{"compound": "LiTi2O3", "space_group": "P4/mmm", "method": "r2SCAN", "formation energy per atom [eV per atom]": -2.66}
{"compound": "BaPtAl", "space_group": "P63/mmc", "method": "vdW-DF3-opt2", "formation energy per atom [eV per atom]": -0.77}
{"compound": "Be16BC7", "space_group": "R3m", "method": "r2SCAN", "formation energy per atom [eV per atom]": -0.04}
{"compound": "Rb6PdGe4Cl24", "space_group": "C2/m", "method": "r2SCAN+rVV10", "formation energy per atom [eV per atom]": -1.52}